| compound | space group | system | functional | perpendicular relaxation of the outermost erbium atoms away from the slab's central plane [Å] |
|---|---|---|---|---|
| (0 1 0) ErGa surface | Cmcm | outermost layer Er, subsurface Ga | DFT (r2SCAN) | -0.12 |